First-principles data

Cd₃Hg₂Se₅ (No. 8), tellurium at the selenium position (Te_{Se}) (site 3 of 5), substitution level 1/15 | DFT (LDA) (remark: doubtful: it includes the strain energy of another functional's geometry) | substitution energy E_sub 0.4 eV
VPt8 (I4/mmm), Ti substituting for Pt (next to 10 Pt and 2 V), 1 in 24 | DFT (r2SCAN) (remark: doubtful: it includes the strain energy of another functional's geometry) | substitution energy E_sub -3.2 eV
AlB2-type YB₂, gadolinium at the yttrium position (Gd_{Y}), substitution level 1/18 | MS1 (remark: doubtful: it includes the strain energy of another functional's geometry) | substitution energy E_sub 0.3 eV
HfGeSiN₄ (No. 8), tantalum at the hafnium position (Ta_{Hf}) (6-fold site), substitution level 1/4 | hybrid DFT (HSE06) (remark: doubtful: it includes the strain energy of another functional's geometry) | substitution energy E_sub 2.3 eV